[GGA-PBE] YCo4P12 (space group Im-3, cubic): formation enthalpy = -0.55 eV/atom
[PET-OMat-S (machine-learned potential)] TaTiCN (space group R3m): formation enthalpy = -1.13 eV/atom
[WC] Pt2Pd2GeSi3 (space group Pm, monoclinic): formation enthalpy = -0.57 eV/atom
[DFT-LDA] NbZrC2 (space group P3m1, trigonal) (remark: doubtful: it includes the strain energy of another functional's geometry): formation enthalpy = -0.25 eV/atom
[GGA-PBEsol] HgPtAs2 (space group R3m, rhombohedral) (remark: doubtful: it includes the strain energy of another functional's geometry): formation enthalpy = 0.16 eV/atom
[DFT-LDA] Hf2SnGeO8 (space group P2/m, monoclinic) (remark: doubtful: it includes the strain energy of another functional's geometry): formation enthalpy = -2.88 eV/atom
[revPBE] spinel Mg2VO4, spins ferromagnetic (remark: doubtful: it includes the strain energy of another functional's geometry): formation enthalpy = -2.43 eV/atom
[MACE-MPA-0 (machine-learned potential)] Ru4SnSi3 (space group R3): formation enthalpy = -0.45 eV/atom